Task: estimate the DFT (r2SCAN) result for the (112) surface plane of tetragonal neodymium gallium silicide NdGaSi (I41md) (remark: on the Si side of (112), next to Ga, Nd and Si).
Answer: r2SCAN energy of H2 fragments coadsorbed on neighboring sites -0.56 eV

Q: What does DFT (r2SCAN) give for the (001) surface plane of tetragonal scandium bismuth telluride Sc5Bi4Te (I4/m) (remark: on (001), next to Sc)?
A: The r2SCAN energy of H2 fragments coadsorbed on neighboring sites is 0.88 eV.

Q: What does DFT (r2SCAN) give for the (001) surface plane of tetragonal La-Mg-Zn compound LaMg6Zn2 (P4/mmm) (remark: on the first side of (001), next to La and Mg)?
A: The r2SCAN energy of H2 fragments coadsorbed on neighboring sites is -0.54 eV.

Task: estimate the DFT (r2SCAN) result for the (001) surface of ScSnO (P4/nmm) (remark: on the Sc side of (001), next to Sc).
Answer: r2SCAN energy of H2 fragments coadsorbed on neighboring sites -0.86 eV

Q: What does DFT (r2SCAN) give for the (10-12) surface of Mn5Ge3 (P63/mcm) (remark: on (10−12), next to Ge and Mn)?
A: The r2SCAN energy of H2 fragments coadsorbed on neighboring sites is -0.05 eV.